Calculated properties

TM run on rhombohedral As2 Ga2 S3 Te3 (space group R3m), ε_biax = +1% in the (0001) plane, all other strains zero (remark: doubtful: the average over energy may be far from the value at the Fermi level itself, and can even change the other way) finished: density of electronic states g(E) within roughly 0.2 eV on either side of the Fermi level = 0.121 states/eV per atom
DD-RSH-CAM+SOC run on monoclinic C₂₈H₃₂CdO₉ (space group C2) finished: theoretical minimum vertical band gap = 5.420 eV
r²SCAN run on AgIn2F7 (space group R-3m), -0.75% uniaxial strain along [0001] finished: atomic volume = 13.3 Å³ per atom
GGA-PBEsol run on tetragonal gold tin antimonide (Au₂SnSb) (space group P4/mmm) finished: atomic volume = 22.6 Å³ per atom
PBE0@PBE run on wurtzite AlAs, under uniaxial strain of +1% in the [0001] direction finished: theoretical minimum vertical band gap = 3.218 eV [experiment: unstrained AlAs (F-43m): smallest direct gap 3.1 eV]
EAM (force field) run on Fe3Co2Pt6Ni (space group Amm2), at 3 GPa finished: atomic volume = 12.6 Å³ per atom
GGA-PBEsol run on Sr3CuPtO6 (space group C2/c) finished: formation enthalpy = -1.95 eV per atom
MS1 run on TaSe2 (space group R-3m), +1.6% uniaxial strain along [1-100] finished: density of electronic states g(E) within roughly 0.2 eV on either side of the Fermi level = 0.553 states/eV per atom, avg. Fermi velocity v_F = 4.905 10⁵ m/s
OFR2 run on body-centered cubic Al, 2.5 GPa finished: theoretical energy gap = 0.00 eV [experiment: Al (phase not stated) at ambient pressure: band gap 0 eV (a metal, no gap)]
LAK run on orthorhombic Sb1 Se1 (space group Imm2), ε_biax = -4.5% in the (010) plane, all other strains zero finished: density of electronic states g(E) within roughly 0.2 eV on either side of the Fermi level = 0.102 states/eV per atom
PBEsol+DMFT run on cubic tantalum cobalt germanide (TaCoGe) (space group F4̄3m) finished: largest local d moment surviving at long times in the paramagnet = 0.000 μ_B, largest instantaneous d-electron local moment = 1.373 μ_B
r²SCAN+rVV10 run on tetragonal Ti₄MoGa intermetallic (space group P4/mcc) finished: theoretical energy gap = 0.00 eV